First-principles data

| compound | space group | theory | static dielectric constant | experimental value |
|---|---|---|---|---|
| SrNb2O6 | C2/m | DFT (PBEsol) | 15.5 | SrNb2O6 (P21/c): static permittivity 20.1 (ceramic, at 6.5 GHz) |